Simulation summary

crystal & space group & method & remark & result \\
\hline
Mn3Co4Sn & I4/mmm & DFT-HSE06 & - & near-Fermi-level density of states (DOS, window half-width ≈ 0.2 eV) 0.453 states/eV per atom; degree of spin polarisation around E_F -40.69 %; highest spin magnetic moment among all atomic sites 4.044 μ_B \\
Sr2BrClI2 & Cm & DFT-HSE06 & doubtful: it includes the strain energy of another functional's geometry & ΔE_mix vs. C2/m SrBrI and C2/m SrClI 9.087 meV per atom \\